Computed values

Within DFT-r2SCAN, SnNiCu2 (space group P4/mmm) is found to have a N_3d(EF) of Cu in states/(eV·Cu atom) of 0.11, a N_3d(EF) of Ni in states/(eV·Ni atom) of 0.61, a N_5s(EF) of Sn in states/(eV·Sn atom) of 0.055 and a N_5p(EF) of Sn in states/(eV·Sn atom) of 0.47.

Within r2SCAN+U, monoclinic W18O49 is found to have a N_5d(EF) of W in states/(eV·W atom) of 0.27 and a N_2p(EF) of O in states/(eV·O atom) of 0.025.

Within r2SCAN+U, Cr2PtMnO8 (space group Cmmm) is found to have a N_3d(EF) of Mn in states/(eV·Mn atom) of 0.11, a N_5d(EF) of Pt in states/(eV·Pt atom) of 0.25, a N_3d(EF) of Cr in states/(eV·Cr atom) of 0.53 and a N_2p(EF) of O in states/(eV·O atom) of 0.18.

AgPt4Fe3 (space group P4/mmm) was studied in DFT-r2SCAN, where its N_3d(EF) of Fe in states/(eV·Fe atom) equals 0.91, its N_5d(EF) of Pt in states/(eV·Pt atom) equals 0.27 and its N_4d(EF) of Ag in states/(eV·Ag atom) equals 0.083.

AlTi4MgN2 (space group P-6m2) was studied in DFT-r2SCAN, where its N_3d(EF) of Ti in states/(eV·Ti atom) equals 0.84, its N_3p(EF) of Al in states/(eV·Al atom) equals 0.12 and its N_2p(EF) of N in states/(eV·N atom) equals 0.041.

RuFe5V6 (space group Immm) was studied in DFT-r2SCAN, where its N_3d(EF) of V in states/(eV·V atom) equals 1.19, its N_3d(EF) of Fe in states/(eV·Fe atom) equals 0.52 and its N_4d(EF) of Ru in states/(eV·Ru atom) equals 0.36.

Within DFT-r2SCAN, Zr2WCo3 (space group R-3m) is found to have a N_4d(EF) of Zr in states/(eV·Zr atom) of 0.67, a N_5d(EF) of W in states/(eV·W atom) of 0.43 and a N_3d(EF) of Co in states/(eV·Co atom) of 0.69.

AgTe4Se7 (space group Cm) was studied in r2SCAN+rVV10, where its N_4d(EF) of Ag in states/(eV·Ag atom) equals 0.049, its N_5s(EF) of Te in states/(eV·Te atom) equals 0.029, its N_5p(EF) of Te in states/(eV·Te atom) equals 0.42 and its N_4p(EF) of Se in states/(eV·Se atom) equals 0.28.

CoNb2As (space group P21/m) was studied in DFT-r2SCAN, where its N_4d(EF) of Nb in states/(eV·Nb atom) equals 0.48, its N_3d(EF) of Co in states/(eV·Co atom) equals 0.65, its N_4s(EF) of As in states/(eV·As atom) equals 0.007 and its N_4p(EF) of As in states/(eV·As atom) equals 0.073.

Within DFT-r2SCAN, MnNi4Ir (space group Cmmm) is found to have a N_3d(EF) of Mn in states/(eV·Mn atom) of 0.34, a N_3d(EF) of Ni in states/(eV·Ni atom) of 0.80 and a N_5d(EF) of Ir in states/(eV·Ir atom) of 0.74.

Ir2Ta2La (space group I4/mmm) was studied in DFT-r2SCAN, where its N_5d(EF) of La in states/(eV·La atom) equals 0.81, its N_4f(EF) of La in states/(eV·La atom) equals 0.10, its N_5d(EF) of Ta in states/(eV·Ta atom) equals 0.56 and its N_5d(EF) of Ir in states/(eV·Ir atom) equals 0.20.

Within DFT-r2SCAN, Zr2TiIr9 (space group P4/mmm) is found to have a N_4d(EF) of Zr in states/(eV·Zr atom) of 0.29, a N_3d(EF) of Ti in states/(eV·Ti atom) of 0.43 and a N_5d(EF) of Ir in states/(eV·Ir atom) of 0.65.

Mg7La4Si6 (space group C2/m) was studied in DFT-r2SCAN, where its N_5d(EF) of La in states/(eV·La atom) equals 0.87, its N_4f(EF) of La in states/(eV·La atom) equals 0.071 and its N_3p(EF) of Si in states/(eV·Si atom) equals 0.18.

Within DFT-r2SCAN, SnCoGe (space group F-43m) is found to have a N_3d(EF) of Co in states/(eV·Co atom) of 0.74, a N_5s(EF) of Sn in states/(eV·Sn atom) of 0.031, a N_5p(EF) of Sn in states/(eV·Sn atom) of 0.25, a N_4s(EF) of Ge in states/(eV·Ge atom) of 0.043 and a N_4p(EF) of Ge in states/(eV·Ge atom) of 0.30.

AuCuBaGe2 (space group I-4m2) was studied in DFT-r2SCAN, where its N_5d(EF) of Ba in states/(eV·Ba atom) equals 0.38, its N_3d(EF) of Cu in states/(eV·Cu atom) equals 0.14, its N_5d(EF) of Au in states/(eV·Au atom) equals 0.11, its N_4s(EF) of Ge in states/(eV·Ge atom) equals 0.043 and its N_4p(EF) of Ge in states/(eV·Ge atom) equals 0.44.

Rh4La3Sb4 (space group Immm) was studied in DFT-r2SCAN, where its N_5d(EF) of La in states/(eV·La atom) equals 0.49, its N_4f(EF) of La in states/(eV·La atom) equals 0.062, its N_4d(EF) of Rh in states/(eV·Rh atom) equals 0.47, its N_5s(EF) of Sb in states/(eV·Sb atom) equals 0.014 and its N_5p(EF) of Sb in states/(eV·Sb atom) equals 0.24.